DFT results

r2SCAN+U predicts that V4TlO10 (space group P-1) has a bulk modulus of 65 GPa.
r2SCAN predicts that Fe2P-type Pd2Si has a bulk modulus of 192 GPa.
r2SCAN gives IrRh3Y2Ge4 (space group P-4m2) a bulk modulus of 150 GPa.
r2SCAN predicts that Ru2LaGeP (space group I4mm) has a bulk modulus of 126 GPa.
r2SCAN gives La2Mg17 (space group R-3m) a bulk modulus of 40 GPa.
r2SCAN gives Rb3TeO4F (space group P-43m) a bulk modulus of 28 GPa.
r2SCAN+rVV10 predicts that Au3Sb2Te2 (space group P-1) has a bulk modulus of 40 GPa.
r2SCAN predicts that Ir2Sc6O (space group P2_1/c) has a bulk modulus of 96 GPa.
r2SCAN gives MnCr3Hf2 (space group C2/m) a bulk modulus of 100 GPa.
r2SCAN+rVV10 gives CaAs (space group P6_3/mmc) a bulk modulus of 54 GPa.
r2SCAN+U gives Mg14CoVO16 (space group Pmmm) a bulk modulus of 170 GPa.
r2SCAN+rVV10 gives C17H13AgClN3O4S (space group P-1) a bulk modulus of 24 GPa.
r2SCAN+rVV10 predicts that BiYTe (space group P4/nmm) has a bulk modulus of 63 GPa.
r2SCAN+rVV10 predicts that SrIn2Se2S2 (space group Cccm) has a bulk modulus of 37 GPa.
r2SCAN gives AuAgBaS2 (space group Cmme) a bulk modulus of 57 GPa.
r2SCAN gives Al3Tb2Si2 (space group C2/m) a bulk modulus of 93 GPa.